Within RPBE on r²SCAN geometries, In substituting for Ru at the (111) coherent twin boundary in Ru in Fm-3m (remark: not checked against measurements; the reference site may not be converged) is found to have a segregation energy (on the site nearest the fault plane, negative if bound) of 0.394 eV and a segregation energy (on the lowest site near the fault, negative if bound) of -0.067 eV.
Within RPBE on r²SCAN geometries, Bi substituting for Cu at the unstable stacking fault for 1/6[11-2] slip on (111) in Cu in Fm-3m (remark: not checked against measurements) is found to have a segregation energy (on the site nearest the fault plane, negative if bound) of -0.193 eV.
Within HSE06 on r²SCAN geometries, interstitial sodium at a (110) antiphase domain boundary in CSi in F-43m (after a lateral shift from the ideal structure, charge state +1) (remark: not checked against measurements) is found to have a segregation energy (on the lowest site in the fault, negative if bound) of -0.666 eV.